[r2SCAN meta-GGA] W substituting for Co at the coincidence interface of Si-terminated CoSi2(111) with N-terminated WC-type TaN(0001), solute replacing Co, d = 1.5 Å from the interface plane, solute density 1/0.86 nm⁻², coincidence cell 7:12, twist 10.9°, ε(TaN) = -2.2%, -2.2% (remark: not checked against measurements; an idealized interface, with no sites tried inside the TaN; a lower structure may exist; the clean interface may be only metastable): segregation energy from its most stable form, off the lattice sites beside an empty Co site, in bulk CoSi2 (negative if bound) = -1.14 eV